DFT results

compound	system	method	calculated Γ-point energy gap Eg in a supercell with 96 sheet atoms [eV]
one HF molecule on free-standing monolayer h-BN with a triangular nine-atom hole (six B and three N) whose 9 rim atoms each carry one H	in its physisorption well on the way out	HSE06-D3(BJ) on r²SCAN+rVV10 geometries	5.30